Simulation summary

clean Ru(0001) surface, reaction Ru(tmm)(CO)3 → Ru(tmm)(CO)2* + CO* (Ru(tmm)(CO)3 = tricarbonyl(trimethylenemethane)ruthenium) at a full inhibitor layer of CF3C2H4SH (bound by CF3C2H4SH → C3H4SF3* + ½ H2; 5.7 per nm²), 1.57 nm² cell, gas at 10 Pa
functional: transition-state theory on optB88-vdW//r2SCAN+rVV10
remark: not checked against measurements; from a constrained structure, not a true saddle; the final products' energy is unknown; the inhibitors move aside, over an unknown barrier; with estimated vibrations
base-10 logarithm of the per-site net rate in s⁻¹ at 150 °C, assuming no competing reactions: -70.2
base-10 logarithm of the per-site net rate in s⁻¹ at 250 °C, assuming no competing reactions: -57.0
base-10 logarithm of the per-site net rate in s⁻¹ at 350 °C, assuming no competing reactions: -48.0

bare Cu(111), reaction [C4H9S]* + Ru(EtCp)(NC4H4) → EtCp* + [C4H9S]Ru(NC4H4) (Ru(EtCp)(NC4H4) = (ethylcyclopentadienyl)(pyrrolyl)ruthenium) at a full inhibitor layer of butanethiol (bound by BuSH → C4H9S* + ½ H2; 6.1 per nm²), 1.48 nm² cell
functional: r2SCAN+rVV10
remark: not checked against measurements; a structure isn't fully relaxed; a surface atom is drawn up, over an unknown barrier; an inhibitor lifts off the surface, over an unknown barrier; from a constrained structure, not a true saddle
transition-state energy referenced to the reactants at infinite separation: 4.85 eV
transition-state energy relative to the adsorbed state: 5.24 eV

a-SiO2 in the dried state (surface concentration of free OH: 1.4/nm²) with Si sites that are strained and exposed, reaction [C2H6N]* + Ru(EtCp)2 → EtCp* + [C2H6N]Ru(EtCp) (Ru(EtCp)2 = bis(ethylcyclopentadienyl)ruthenium) at a full inhibitor layer of (dimethylamino)trimethylsilane (bound by SiMe3(NMe2) → SiC3H9* + C2H6N*; 0.7 per nm²), 1.45 nm² cell
functional: ωB97M-V//r2SCAN+rVV10
remark: not checked against measurements; a higher saddle may lie on the way; from a constrained structure, not a true saddle; one patch of a glass that a learned potential made; the slab has a lower form
transition-state energy referenced to the reactants at infinite separation: 3.52 eV
transition-state energy relative to the adsorbed state: 4.66 eV

TiN(111), with a full layer of O in the places of the next N, and H on one O in three, carrying the product of O-H* + Ru(EtCp)2 → O-Ru(EtCp)* + EtCpH, reaction Ru(EtCp)* + H2 → RuH* + EtCpH, 0.93 nm² cell
functional: r2SCAN+rVV10
remark: not checked against measurements; a lower path may exist; a structure isn't fully relaxed; its electronic state is in doubt; the precursor's own reaction is doubtful
transition-state energy referenced to the reactants at infinite separation: 1.10 eV

bare W(110), H2 adsorbed on a full inhibitor layer of methanethiol (bound by MeSH → CH3S* + ½ H2; 8.1 per nm²), 1.48 nm² cell, gas at 10 Pa
functional: transition-state theory on rev-vdW-DF2//r2SCAN+rVV10
remark: r2SCAN+rVV10 missed its lab check on layers' densities and losses
base-10 logarithm of the equilibrium fractional coverage of the intact adsorbate at 250 °C, without reactions: -8.0

amorphous HfO2 surface bearing 6.7 OH groups per nm², reaction O-H* + CoCp(CO)2 → O-Co(CO)2* + CpH (CoCp(CO)2 = dicarbonyl(cyclopentadienyl)cobalt), 1.19 nm² cell, gas at 10 Pa
functional: transition-state theory on rev-vdW-DF2//r2SCAN+rVV10
remark: this method missed its lab check on sticking probabilities; one patch of a glass that a learned potential made; other bonds change too; the saddle may be that of another motion; with estimated vibrations
lg(k/s⁻¹) for the reaction starting from the adsorbed state, 250 °C: -4.1

β-Si3N4(0001) with 6.0 OH and 6.0 NH per nm², carrying the product of O-H* + Ru(dmpd)2 → O-Ru(dmpd)* + Hdmpd, reaction Ru(dmpd)* + H2 → RuH(dmpd)* + H* (with that H on an atom that held the fragment), 1.50 nm² cell
functional: HSE06-D3(BJ)//r2SCAN+rVV10
remark: not checked against measurements; the precursor's own reaction is doubtful; the slab has a lower form
transition-state energy relative to the adsorbed state: 0.76 eV
transition-state energy referenced to the reactants at infinite separation: 0.47 eV
ΔE, separated reactants → adsorbed products: 0.00 eV